First-principles data

Compound & Space group & Case & Method & Remark & Surface energy γ [J/m^2] \\
\hline
Os8Al4Ge3Si6 & C2/c & (211) surface & r2SCAN & - & 2.31 \\
CaCu2Al & R-3m & (10-14) surface & r2SCAN & - & 1.08 \\
TiTaO3N & P212121 & (211) surface & r2SCAN & - & 1.30 \\
BaSnIr$_{2}$O$_{6}$(001) surface & Cmcm, no. 63 & - & r2SCAN & - & 0.74 \\
Y3GaN & Pm-3m & (310) surface & r2SCAN & - & 1.40 \\
inverse spinel magnesium gallate(110) surface & P4$_{1}$22, no. 91 & - & r2SCAN & - & 1.35 \\
Li$_{2}$Ti$_{3}$Pd$_{2}$AuIn$_{3}$(011) surface & Imm2, no. 44 & - & r2SCAN & may be polar & 1.38 \\
Tl$_{2}$PdAs$_{4}$Se$_{8}$(100) surface & P$\bar{1}$, no. 2 & - & r2SCAN+rVV10 & - & 0.23 \\
ZnBe2Se3 & Imm2 & (100) surface & r2SCAN & - & 0.51 \\
ZrNb$_{8}$(11$\bar{2}$0) surface & P$\bar{3}$1m, no. 162 & - & r2SCAN & - & 2.27 \\
Ti3Mo4C7 & R-3m & (10-11) surface & r2SCAN & - & 2.98 \\
hafnium triselenide (HfSe$_{3}$) & P2$_{1}$/m, no. 11 & (10$\bar{3}$) surface plane & r2SCAN+rVV10 & - & 0.33 \\
Cs2LuGaO4 & P1 & (11-1) surface & r2SCAN & - & 0.75 \\
SbTe$_{2}$(0001) surface & P$\bar{3}$m1, no. 164 & - & r2SCAN+rVV10 & - & 0.20 \\
gadolinium pyrosilicate (Gd$_{2}$Si$_{2}$O$_{7}$) & Fd$\bar{3}$m, no. 227 & (110) surface plane & r2SCAN & - & 0.83 \\
sulvanite-type copper tantalum telluride(111) surface & - & - & r2SCAN & may be polar & 0.60 \\
Zr3WN6 & Cmc21 & (110) surface & r2SCAN & - & 0.96 \\
Ta$_{3}$Nb$_{3}$V$_{2}$Ir$_{8}$Ge$_{8}$(110) surface & P$\bar{4}$, no. 81 & - & r2SCAN & - & 2.61 \\
OsIr$_{2}$ZnGa$_{2}$Ge$_{2}$(103) surface & P$\bar{4}$n2, no. 118 & - & r2SCAN & may be polar & 1.54 \\
YMoB$_{4}$(010) surface & Pbam, no. 55 & - & r2SCAN+rVV10 & - & 3.04 \\
LiPd$_{3}$H$_{4}$(101) surface & I4/mmm, no. 139 & - & r2SCAN & - & 0.84 \\
PbZnO2 & Pbca & (001) surface & r2SCAN & - & 0.51 \\
Ca$_{6}$Sn$_{2}$NF(221) surface & Fm$\bar{3}$m, no. 225 & - & r2SCAN & may be polar & 0.88 \\
Pd$_{3}$B$_{2}$(11$\bar{2}$3) surface & R$\bar{3}$c, no. 167 & - & r2SCAN & - & 1.37 \\